Relaxed structures from a DFT study of N on O's site near the interface of amorphous Al2O3 on amorphous InGaZnO4

They can include metastable forms and reference structures, such as a clean host or a free molecule. Learned potentials proposed many of the starting structures, and made any amorphous part.

A periodic cell (Al52Ga20In20NO157Zn20, charge +2, net moment 1 μB), relaxed in r2SCAN:
270
Lattice="11 0 0 0 11 0 0 0 25.6374" pbc="T T T"
O 7.521 9.518 0.226
Ga 8.271 3.765 0.261
O 0.259 9.956 0.254
In 2.559 3.961 0.467
Zn 6.916 0.295 0.731
Zn 3.545 0.505 0.658
O 5.685 7.214 0.675
In 9.369 9.139 1.004
Ga 5.666 5.319 1.057
O 8.964 5.309 1.124
In 10.909 6.183 1.091
In 3.557 7.528 1.072
O 1.364 7.737 1.126
O 5.829 3.25 1.199
O 3.81 5.391 1.336
O 9.046 2.643 1.549
Zn 10.923 2.938 1.603
O 3.293 9.818 1.614
O 3.243 2.208 1.717
O 0.423 1.03 1.758
Zn 1.42 9.639 1.854
O 0.9 4.496 2.128
O 5.713 0.32 2.385
O 8.71 10.666 2.422
O 9.598 7.594 2.497
Ga 5.468 2.147 2.572
O 6.363 5.594 2.847
Zn 8.401 5.901 2.916
Ga 10.295 0.357 3.03
O 4.263 7.718 3.096
Zn 8.585 2.925 3.346
Ga 2.716 1.999 3.45
O 0.327 9.784 3.496
In 4.246 9.903 3.488
O 0.992 6.791 3.705
O 6.947 2.145 3.812
Zn 4.909 4.774 3.95
Ga 1.254 4.959 3.871
Ga 10.653 8.04 3.95
O 4.44 2.745 4.087
In 7.32 10.985 4.139
O 2.857 0.366 4.192
In 6.043 7.368 4.233
O 1.482 3.009 4.348
O 9.339 4.436 4.26
Zn 2.826 7.166 4.269
O 9.92 1.48 4.438
O 3.088 5.211 4.512
O 5.999 9.425 4.488
O 7.985 6.93 4.88
Zn 1.559 10.173 5.022
O 2.945 8.856 5.155
Zn 10.633 3.18 5.314
O 6.27 4.386 5.401
Ga 5.867 2.567 5.477
O 8.726 10.087 5.454
O 0.667 4.905 5.818
O 10.641 8.159 5.766
In 8.27 5.072 5.928
O 6.542 0.957 6.006
In 2.479 3.89 6.108
O 5.075 6.853 6.064
In 9.841 0.518 6.439
In 8.662 8.26 6.553
Zn 0.252 6.548 6.72
O 0.848 10.673 6.769
In 3.906 8.311 6.921
O 9.928 2.563 7.056
N 4.63 2.92 7.134
O 1.853 2.393 7.333
O 4.187 4.223 7.283
Zn 5.765 5.468 7.267
Zn 2.618 0.654 7.375
O 9.362 6.301 7.358
O 4.158 10.395 7.407
O 1.736 7.596 7.583
O 7.475 4.318 7.743
O 7.008 8.711 7.723
In 6.423 10.742 7.673
Ga 0.793 9.193 7.914
O 8.521 0.359 8.098
In 8.163 2.47 8.529
O 10.091 8.97 8.627
In 0.321 2.93 8.774
O 6.245 1.626 8.885
Ga 4.545 2.253 8.924
Zn 8.614 5.401 9.009
O 4.225 8.2 9.015
O 5.832 5.981 9.164
O 3.397 0.886 9.362
O 1.941 9.612 9.367
Ga 3.943 10.02 9.403
O 0.125 0.974 9.471
O 9.49 3.721 9.639
Zn 2.222 7.494 9.553
In 6.356 8.011 9.621
O 5.835 10.163 9.814
In 9.501 10.837 9.932
O 1.65 3.938 9.977
O 8.282 6.973 10.195
Ga 9.949 7.836 10.161
Zn 1.682 0.277 10.332
O 4.386 3.455 10.287
O 0.444 6.843 10.332
Ga 4.708 5.272 10.419
O 8.264 1.384 10.605
Zn 6.434 0.851 10.738
O 3.219 6.407 10.77
Ga 2.754 3.039 11.206
O 9.768 9.306 11.309
In 1.144 5.336 11.633
O 2.163 1.415 11.743
In 9.234 2.792 11.795
O 3.409 9.407 11.751
O 5.473 5.893 12.014
Zn 7.583 6.262 12.038
Ga 4.259 7.495 11.978
O 5.905 8.445 12.021
O 5.294 1.155 12.214
O 10.998 3.646 12.294
O 8.155 4.503 12.388
O 2.843 4.286 12.51
Zn 4.981 10.284 12.546
O 10.149 1.018 12.806
Ga 0.949 1.264 13.106
Ga 9.822 8.957 13.142
O 8.337 7.745 13.22
Ga 2.313 9.118 13.308
O 0.573 8.286 13.404
Zn 4.352 4.856 13.476
O 3.271 7.391 13.483
O 0.541 5.639 13.646
Ga 5.961 2.006 13.677
O 7.817 2.159 13.735
Ga 6.729 8.421 13.808
O 1.595 10.749 13.908
O 5.892 3.81 13.976
Al 0.08 4.007 14.106
Al 7.764 4.049 14.056
O 6.284 10.184 14.092
O 1.026 2.532 14.362
O 9.506 9.923 14.648
Al 0.654 7.009 14.661
In 9.325 1.052 14.822
O 9.44 3.79 14.849
O 7.476 5.591 15.014
O 3.194 9.262 15.076
O 5.749 7.615 15.236
O 4.15 5.714 15.319
Al 3.68 7.532 15.323
O 5.33 1.449 15.363
O 10.232 7.254 15.648
O 2.008 6.801 15.72
Al 2.017 10.448 15.659
Al 6.2 10.937 15.695
O 3.097 3.431 15.826
Al 5.846 5.715 15.836
Al 8.661 6.5 16.04
Al 1.436 2.543 16.102
O 0.682 4.293 16.065
Al 2.469 5.075 16.085
O 7.837 0.324 16.24
Al 9.859 8.986 16.153
O 2.283 1.022 16.308
Al 4.614 2.77 16.404
O 8.189 8.246 16.352
O 0.531 9.669 16.35
O 10.553 1.885 16.488
Al 9.816 3.579 16.677
O 5.765 4.112 16.75
O 5.549 9.757 16.809
Al 6.529 8.227 16.95
O 8.081 2.82 17.249
O 8.929 5.154 17.189
O 3.97 7.677 17.294
O 6.65 6.398 17.375
Al 7.283 4.335 17.629
O 2.76 10.181 17.684
Al 7.902 1.169 17.792
O 4.315 1.957 17.925
O 2.529 5.236 17.853
Al 4.212 9.319 17.861
Al 2.657 1.077 18.145
O 1.557 2.605 18.058
Al 1.02 9.607 18.064
Al 2.742 6.897 18.343
O 10.33 3.532 18.497
O 10.171 9.113 18.468
Al 10.895 1.804 18.628
Al 1.165 4.327 18.642
O 1.382 7.976 18.572
O 6.487 0.55 18.656
O 6.75 8.513 18.727
O 0.886 0.221 18.819
O 9.332 0.827 18.757
O 0.127 5.769 18.885
Al 9.465 5.068 19.205
Al 7.21 6.798 19.157
O 7.469 4.763 19.337
O 8.95 6.857 19.319
Al 10.7 7.458 19.256
Al 5.123 1.537 19.474
O 4.56 9.367 19.644
Al 9.481 10.303 19.63
Al 6.387 9.989 19.796
O 3.35 0.913 19.887
O 3.466 6.762 19.952
O 1.883 4.265 20.345
O 0.452 1.931 20.437
O 5.957 6.415 20.366
O 5.981 2.832 20.459
O 8.002 10.186 20.508
Al 0.977 0.218 20.707
Al 6.153 4.65 20.79
Al 4.848 7.787 20.75
O 5.578 0.377 20.893
O 9.765 4.739 20.938
O 2.077 9.787 20.854
O 0.1 7.511 20.991
Al 3.765 10.499 20.952
Al 2.949 5.499 21.064
O 10.456 10.364 21.058
Al 1.294 3.019 21.467
O 6.198 8.808 21.481
O 4.379 4.605 21.653
Al 6.591 1.693 21.813
Al 0.049 5.813 21.8
Al 1.662 8.197 21.762
O 3.609 8.258 22.011
Al 7.593 9.647 22.137
O 8.258 2.366 22.244
O 1.814 6.305 22.154
O 7.186 4.874 22.31
Al 8.871 4.205 22.379
O 0.986 0.492 22.534
O 2.683 2.477 22.502
O 0.422 3.988 22.625
O 3.868 10.958 22.768
Al 4.135 3.387 22.913
Al 10.606 10.261 22.852
O 7.013 0.141 23.028
O 9.059 9.108 22.994
O 5.598 2.409 23.137
O 9.79 5.96 23.096
Al 2.462 0.873 23.3
O 0.763 8.885 23.273
O 5.02 6.471 23.65
Al 4.135 7.94 23.637
Al 6.574 5.784 23.706
Al 9.268 7.487 23.744
Al 5.357 10.861 23.742
Al 8.66 1.706 23.856
O 9.993 0.56 24.197
O 9.306 3.555 24.21
O 7.577 7.186 24.208
Al 0.089 3.964 24.312
O 5.344 9.156 24.253
O 4.046 3.49 24.691
O 2.82 8.086 24.776
O 2.141 0.573 24.973
Al 5.696 2.659 25.028
Al 1.039 8.434 25.003
O 6.676 4.631 25.103
O 5.189 0.827 25.248
O 7.474 1.982 25.176
O 0.988 5.184 25.189
O 10.249 7.705 25.218
Al 6.53 8.24 25.196
O 0.612 2.624 25.356
Al 0.433 0.781 25.492

A periodic cell (Al52Ga20In20NO157Zn20, charge +1, net moment 2 μB), relaxed in r2SCAN:
270
Lattice="11 0 0 0 11 0 0 0 25.6374" pbc="T T T"
O 7.59 9.483 0.241
Ga 8.286 3.738 0.311
O 0.283 9.92 0.262
In 2.583 3.949 0.486
Zn 6.92 0.249 0.632
Zn 3.557 0.507 0.651
O 5.717 7.193 0.658
Ga 5.708 5.31 1.08
O 8.994 5.299 1.096
In 10.959 6.14 1.144
In 3.593 7.511 1.075
O 1.401 7.711 1.123
In 9.424 9.082 1.075
O 5.88 3.22 1.169
O 3.852 5.384 1.324
O 3.114 2.188 1.606
O 9.048 2.632 1.616
Zn 10.948 2.889 1.625
O 3.366 9.781 1.575
O 0.42 0.979 1.764
Zn 1.491 9.624 1.842
O 0.928 4.445 2.169
O 5.814 0.252 2.306
Ga 5.768 2.071 2.532
O 9.672 7.518 2.545
O 8.851 10.555 2.546
O 6.427 5.559 2.868
Zn 8.475 5.778 2.95
Ga 10.426 0.292 3.134
O 4.367 7.7 3.097
Ga 2.871 2.003 3.394
In 4.348 9.873 3.448
Zn 8.838 2.824 3.512
O 0.45 9.709 3.509
O 1.114 6.718 3.68
O 7.131 2.009 3.821
O 4.611 2.699 3.857
Ga 1.347 4.875 3.929
Zn 5.026 4.683 3.971
Ga 10.778 7.958 3.972
O 2.949 0.333 4.1
In 7.504 10.863 4.215
O 9.36 4.492 4.256
Zn 2.928 7.118 4.269
In 6.095 7.324 4.318
O 1.688 2.983 4.377
O 10.092 1.442 4.535
O 3.224 5.175 4.537
O 6.075 9.408 4.508
O 7.988 6.897 5.034
Zn 1.67 10.162 5.018
O 3.034 8.822 5.146
Ga 5.965 2.377 5.421
O 6.268 4.199 5.494
Zn 0.053 2.926 5.612
O 8.871 10.027 5.597
O 0.815 4.865 5.833
O 10.743 8.078 5.774
In 8.324 4.987 5.973
O 6.93 0.951 6.084
O 5.096 6.75 6.125
In 2.721 3.936 6.228
N 4.229 1.938 6.301
In 9.794 0.504 6.679
Zn 0.352 6.488 6.737
In 8.771 8.198 6.672
O 0.92 10.717 6.734
In 3.965 8.259 6.934
Zn 2.662 0.856 7.13
O 9.736 2.599 7.085
O 1.491 2.508 7.164
O 4.257 10.362 7.326
Zn 5.677 5.304 7.358
O 9.474 6.222 7.393
O 1.831 7.601 7.598
O 4.105 4.133 7.726
In 6.457 10.773 7.718
O 7.452 4.417 7.812
O 7.05 8.738 7.791
Ga 0.862 9.203 7.837
O 8.488 0.373 8.383
In 8.066 2.534 8.533
O 10.161 8.89 8.473
O 6.036 1.84 8.668
Ga 4.386 2.635 8.753
In 0.259 3.049 8.796
Zn 8.588 5.495 9.03
O 3.31 1.122 9.088
O 4.224 8.278 9.057
O 5.838 6.037 9.249
Ga 3.914 10.16 9.214
O 1.986 9.721 9.307
O 0 1.07 9.432
Zn 2.26 7.566 9.577
In 6.322 8.085 9.647
O 9.466 3.814 9.66
O 5.714 10.35 9.835
O 1.677 3.95 10.013
Zn 1.66 0.456 10.106
Ga 9.973 7.928 10.067
O 8.301 7.058 10.205
In 9.42 0.175 10.383
O 4.452 3.462 10.441
O 0.471 6.941 10.373
Ga 4.715 5.304 10.47
Zn 6.119 1.179 10.59
O 7.978 1.69 10.642
O 3.197 6.413 10.805
Ga 2.78 3.061 11.26
O 9.747 9.347 11.276
In 1.16 5.382 11.631
O 2.161 1.403 11.67
In 9.171 3.006 11.724
O 3.378 9.376 11.817
Zn 7.546 6.365 12.008
Ga 4.219 7.54 11.995
O 5.899 8.482 11.983
O 5.443 5.946 12.085
O 5.194 1.217 12.245
O 10.997 3.651 12.287
O 8.125 4.631 12.44
Zn 4.982 10.324 12.428
O 10.085 0.995 12.47
O 2.779 4.27 12.609
Ga 0.875 1.24 12.963
Ga 9.801 8.954 13.093
O 8.301 7.797 13.237
Ga 2.269 9.121 13.309
O 0.533 8.285 13.412
Zn 4.334 4.892 13.481
O 3.237 7.37 13.509
O 0.472 5.646 13.632
Ga 5.945 2.026 13.678
O 7.811 2.195 13.723
Ga 6.683 8.462 13.8
O 1.496 10.756 13.866
O 5.875 3.829 13.999
Al 0.047 4.003 14.096
Al 7.728 4.095 14.074
O 6.244 10.219 14.076
O 0.808 2.397 14.346
O 9.506 10.002 14.566
Al 0.61 7.002 14.658
In 9.308 1.115 14.786
O 9.401 3.796 14.854
O 7.446 5.619 15.04
O 3.097 9.262 15.088
O 5.714 7.637 15.232
O 4.118 5.719 15.347
Al 3.624 7.535 15.327
O 5.326 1.476 15.373
O 10.183 7.285 15.631
Al 1.924 10.467 15.616
O 1.957 6.785 15.723
Al 6.178 10.955 15.687
O 3.054 3.408 15.779
Al 5.815 5.74 15.845
O 0.666 4.27 15.991
Al 1.381 2.52 16.069
Al 2.441 5.06 16.066
Al 8.617 6.534 16.066
Al 9.81 9.032 16.061
O 7.828 0.333 16.22
O 2.241 1.015 16.292
O 8.157 8.305 16.328
Al 4.584 2.787 16.397
O 0.456 9.706 16.358
O 10.502 1.887 16.507
Al 9.774 3.583 16.68
O 5.729 4.138 16.771
O 5.51 9.777 16.8
Al 6.501 8.259 16.944
O 8.049 2.829 17.244
O 8.912 5.167 17.188
O 3.939 7.683 17.285
O 6.656 6.43 17.367
Al 7.261 4.346 17.631
O 2.719 10.19 17.7
Al 7.886 1.17 17.781
O 2.498 5.222 17.836
O 4.282 1.968 17.916
Al 4.17 9.329 17.854
O 1.526 2.609 18.037
Al 2.625 1.076 18.136
Al 0.977 9.612 18.07
Al 2.715 6.887 18.33
O 10.31 3.542 18.491
O 1.363 7.973 18.546
O 10.173 9.123 18.541
O 6.466 0.554 18.637
Al 10.868 1.81 18.632
Al 1.15 4.321 18.66
O 6.74 8.53 18.718
O 0.857 0.233 18.822
O 9.304 0.839 18.767
O 0.117 5.771 18.889
Al 9.452 5.075 19.214
Al 7.2 6.818 19.157
O 7.462 4.772 19.334
O 8.94 6.863 19.321
Al 10.692 7.466 19.268
Al 5.106 1.544 19.463
O 4.54 9.364 19.634
Al 9.467 10.321 19.654
Al 6.369 9.995 19.796
O 3.328 0.919 19.879
O 3.447 6.754 19.938
O 1.878 4.257 20.349
O 0.44 1.944 20.435
O 5.988 2.827 20.444
O 5.941 6.414 20.35
O 7.982 10.195 20.511
Al 0.962 0.224 20.711
Al 4.832 7.785 20.742
Al 6.15 4.647 20.79
O 2.06 9.783 20.846
O 5.557 0.379 20.874
O 9.768 4.734 20.94
Al 3.746 10.503 20.938
O 0.105 7.502 20.998
Al 2.946 5.494 21.063
O 10.437 10.387 21.081
Al 1.293 3.011 21.481
O 6.188 8.802 21.462
O 4.376 4.594 21.634
Al 6.599 1.68 21.808
Al 0.051 5.805 21.812
Al 1.661 8.194 21.773
O 3.604 8.249 22.01
Al 7.588 9.627 22.136
O 8.269 2.354 22.241
O 1.817 6.295 22.159
O 7.191 4.871 22.3
Al 8.876 4.206 22.389
O 0.99 0.501 22.526
O 2.691 2.474 22.504
O 0.422 3.982 22.637
O 3.859 10.944 22.752
Al 4.144 3.389 22.912
Al 10.605 10.259 22.869
O 6.987 0.118 23.001
O 9.058 9.09 22.99
O 5.613 2.42 23.116
O 9.788 5.954 23.095
Al 2.463 0.869 23.304
O 0.767 8.881 23.279
O 5.031 6.449 23.61
Al 4.151 7.919 23.634
Al 6.586 5.771 23.712
Al 5.347 10.836 23.721
Al 9.282 7.478 23.766
Al 8.707 1.727 23.86
O 9.999 0.534 24.193
O 9.31 3.546 24.208
O 7.586 7.176 24.2
Al 0.096 3.936 24.332
O 5.369 9.136 24.252
O 4.068 3.493 24.681
O 2.836 8.059 24.766
O 2.14 0.534 24.962
Al 5.716 2.657 25.006
Al 1.054 8.407 25.011
O 6.699 4.617 25.099
O 5.192 0.821 25.207
O 7.501 1.953 25.165
O 1.008 5.146 25.209
O 10.272 7.675 25.234
Al 6.567 8.233 25.205
O 0.574 2.578 25.353
Al 0.441 0.746 25.515

A periodic cell (Al52Ga20In20NO157Zn20, charge +1), relaxed in r2SCAN:
270
Lattice="11 0 0 0 11 0 0 0 25.6374" pbc="T T T"
O 0.308 10.101 0.148
Ga 8.375 3.696 0.225
O 7.566 9.542 0.271
In 2.63 3.949 0.567
Zn 3.635 0.453 0.681
O 5.706 7.201 0.687
Zn 6.893 0.314 0.778
O 9.035 5.235 1.136
Ga 5.697 5.299 1.109
In 3.57 7.565 1.089
O 1.353 7.788 1.103
In 9.44 9.158 1.051
O 5.776 3.22 1.216
In 10.994 6.115 1.186
O 3.836 5.432 1.322
O 9.131 2.54 1.504
Zn 0.018 2.662 1.503
O 3.306 9.785 1.625
O 3.32 2.14 1.819
Zn 1.419 9.809 1.795
O 0.993 4.267 2.111
O 5.614 0.286 2.302
O 0.777 1.026 2.346
O 9.631 7.533 2.47
O 8.898 10.623 2.512
Ga 5.273 2.094 2.555
O 6.411 5.554 2.874
Zn 8.454 5.811 2.943
O 4.336 7.706 3.092
Ga 10.418 0.24 3.337
Ga 2.306 1.673 3.311
Zn 8.761 2.844 3.335
O 1.025 6.593 3.525
O 0.421 9.625 3.512
In 4.301 9.859 3.515
O 7.1 1.97 3.627
Ga 1.358 4.779 3.882
Ga 10.733 7.876 3.913
Zn 5.005 4.692 4.029
O 4.601 2.694 4.208
Zn 2.862 7.06 4.189
In 7.485 10.9 4.198
O 2.907 0.26 4.288
O 9.44 4.378 4.261
In 6.105 7.322 4.284
O 1.588 2.925 4.432
O 6.112 9.394 4.423
O 3.177 5.153 4.461
O 9.929 1.435 4.622
O 8.062 6.886 4.896
Zn 1.622 9.966 5.08
Ga 6.194 2.476 5.207
O 3.014 8.68 5.178
O 6.436 4.266 5.41
Zn 10.807 3.091 5.452
O 8.865 10.067 5.574
O 10.739 8.009 5.705
O 0.837 4.838 5.85
In 8.402 5.04 5.949
O 6.666 0.936 5.998
O 5.162 6.722 6.079
In 2.723 3.823 6.163
In 8.788 8.222 6.625
In 9.87 0.495 6.707
Zn 0.368 6.462 6.746
O 0.875 10.612 6.755
In 3.922 8.105 6.979
O 9.877 2.591 7.127
O 1.734 2.323 7.234
Zn 2.639 0.636 7.267
Zn 5.767 5.26 7.31
O 9.461 6.255 7.385
O 4.15 10.293 7.355
N 4.225 4.049 7.611
O 1.775 7.599 7.616
O 7.546 4.347 7.749
O 7.038 8.743 7.694
In 6.414 10.766 7.697
Ga 0.832 9.188 7.947
O 8.477 0.379 8.315
O 3.5 5.115 8.388
In 8.094 2.51 8.543
O 10.109 8.872 8.486
O 6.051 1.767 8.654
Ga 4.387 2.559 8.793
In 0.335 2.967 8.752
Zn 8.572 5.455 9.031
O 4.239 8.182 9.082
O 3.393 0.991 9.207
O 5.997 6.002 9.194
Ga 3.92 10.046 9.305
O 0.045 0.968 9.367
O 1.965 9.652 9.383
Zn 2.171 7.446 9.559
In 6.375 8.043 9.57
O 9.505 3.777 9.661
O 5.772 10.251 9.806
O 1.612 3.84 10.1
Ga 4.513 5.337 10.092
Ga 9.94 7.886 10.076
Zn 1.691 0.422 10.164
O 8.286 7.033 10.199
In 9.441 0.149 10.358
O 4.46 3.445 10.441
O 0.393 6.843 10.357
Zn 6.138 1.103 10.562
O 7.99 1.655 10.62
O 3.094 6.402 10.841
Ga 2.833 3.04 11.289
O 9.73 9.318 11.26
In 1.129 5.31 11.64
O 2.196 1.388 11.711
In 9.168 2.997 11.702
O 3.423 9.391 11.758
O 5.385 5.908 11.893
Zn 7.421 6.31 11.94
Ga 4.239 7.492 11.939
O 5.913 8.448 12.024
O 5.247 1.175 12.233
O 10.087 0.953 12.381
O 10.998 3.561 12.362
Zn 5.031 10.284 12.446
O 8.173 4.649 12.454
O 2.749 4.215 12.674
Ga 0.842 1.267 12.918
Ga 9.795 8.929 13.07
O 8.32 7.75 13.242
Zn 4.397 4.883 13.328
Ga 2.295 9.132 13.251
O 0.549 8.284 13.376
O 3.266 7.414 13.476
Ga 5.997 2.015 13.643
O 0.423 5.624 13.626
O 7.863 2.198 13.715
Ga 6.711 8.439 13.794
O 1.49 10.757 13.808
O 5.9 3.822 13.965
Al 0.014 3.983 14.14
Al 7.746 4.102 14.073
O 6.298 10.204 14.088
O 0.599 2.264 14.425
O 9.518 10.009 14.538
Al 0.624 7 14.612
In 9.382 1.133 14.778
O 9.379 3.812 14.923
O 7.444 5.617 15.052
O 3.085 9.276 15.08
O 5.723 7.635 15.241
O 5.369 1.479 15.345
O 4.122 5.711 15.288
Al 3.628 7.541 15.286
Al 1.889 10.479 15.542
O 10.21 7.296 15.607
O 1.967 6.779 15.683
Al 6.229 10.963 15.678
O 3.041 3.375 15.755
Al 5.803 5.748 15.826
O 0.688 4.256 15.965
Al 2.467 5.051 16.012
Al 8.654 6.528 16.027
Al 9.812 9.035 16.021
Al 1.356 2.51 16.093
O 7.877 0.364 16.224
O 2.203 0.996 16.292
Al 4.598 2.79 16.343
O 8.173 8.288 16.328
O 0.446 9.732 16.348
O 10.487 1.905 16.627
Al 9.735 3.59 16.736
O 5.721 4.146 16.755
O 5.539 9.792 16.795
Al 6.507 8.25 16.93
O 8.922 5.205 17.214
O 8.035 2.878 17.303
O 3.94 7.702 17.261
O 6.631 6.421 17.39
Al 7.239 4.414 17.639
O 2.727 10.213 17.746
Al 7.915 1.203 17.781
O 2.497 5.237 17.794
Al 4.178 9.349 17.82
O 4.289 1.96 17.858
Al 2.64 1.081 18.119
O 1.542 2.614 18.06
Al 0.981 9.639 18.053
Al 2.711 6.904 18.289
O 10.329 3.57 18.537
O 1.371 8.001 18.538
O 10.186 9.141 18.549
O 6.486 0.578 18.62
Al 10.875 1.823 18.628
Al 1.162 4.346 18.643
O 6.754 8.547 18.708
O 9.301 0.875 18.82
O 0.852 0.24 18.862
O 0.13 5.793 18.915
Al 7.216 6.841 19.16
Al 9.461 5.099 19.253
Al 10.707 7.491 19.272
Al 5.113 1.581 19.401
O 7.463 4.819 19.355
O 8.954 6.888 19.366
O 4.556 9.404 19.619
Al 9.485 10.336 19.648
Al 6.394 10.028 19.757
O 3.375 0.954 19.858
O 3.449 6.783 19.904
O 1.914 4.283 20.319
O 5.932 2.909 20.38
O 5.947 6.469 20.361
O 0.479 1.936 20.517
O 8.002 10.171 20.506
Al 0.97 0.244 20.745
Al 4.817 7.821 20.718
Al 6.14 4.716 20.792
O 5.615 0.443 20.858
Al 3.805 10.553 20.908
O 9.768 4.724 20.981
Al 2.954 5.535 21.043
O 0.137 7.539 20.995
O 2.1 9.875 20.958
O 10.463 10.407 21.084
Al 1.342 3.071 21.468
O 6.14 8.858 21.468
O 4.372 4.64 21.647
Al 6.522 1.811 21.716
Al 0.057 5.825 21.831
Al 1.689 8.191 21.79
O 3.604 8.215 22.015
Al 7.57 9.598 22.109
O 8.189 2.349 22.211
O 1.827 6.308 22.152
O 7.173 4.89 22.315
O 2.738 2.448 22.438
Al 8.844 4.181 22.417
O 0.51 4.022 22.649
O 3.963 10.929 22.717
O 0.961 0.466 22.819
Al 10.502 10.095 22.809
Al 4.133 3.433 22.925
O 9.014 8.983 22.917
O 7.073 0.11 23.068
O 5.596 2.449 23.107
O 9.821 5.992 23.103
Al 2.606 0.87 23.268
O 0.743 8.838 23.271
Al 4.161 7.905 23.644
Al 8.383 1.386 23.718
O 5.02 6.425 23.652
Al 6.578 5.758 23.759
Al 9.261 7.447 23.809
Al 5.399 10.822 23.757
O 9.805 0.375 23.992
O 9.298 3.65 24.163
Al 0.076 3.896 24.316
O 7.58 7.155 24.273
O 5.391 9.121 24.256
O 4.029 3.476 24.696
Al 0.493 0.677 24.777
O 2.835 8.097 24.761
O 2.31 0.629 24.943
Al 5.714 2.691 25.047
Al 1.048 8.441 25.018
O 6.684 4.578 25.125
O 5.22 0.832 25.201
O 7.481 1.959 25.152
O 0.458 2.406 25.221
O 10.259 7.749 25.247
O 0.999 5.048 25.257
Al 6.574 8.247 25.262
